| formula | space group | case | method | remark | result |
|---|---|---|---|---|---|
| Cu1 Mg2 Sc2 | I4/mmm, No. 139 | neutral magnesium self-interstitial (Mgᵢ), 25-atom supercell | r²SCAN+rVV10 | doubtful: the average over energy may be far from the value at the Fermi level itself, and can even change the other way | DOS near EF (about ±0.4 eV) 0.727 states/eV per atom |
| Cl6 Cs2 Mn1(110) surface | Fm-3m, No. 225 | 10.7 Å thin film | r2SCAN meta-GGA | - | CBM depth below vacuum 5.71 eV |
| Al3 Co1 Ru2(100) surface | P4/nmm, No. 129 | 4.1 Å thin film | HSE06 hybrid DFT | doubtful | work function Φ 4.58 eV |
| Ba1 Pt2 Sb2 | C2/m, No. 12 | - | GGA-PBEsol | - | DOS near EF (about ±0.2 eV) 0.560 states/eV per atom |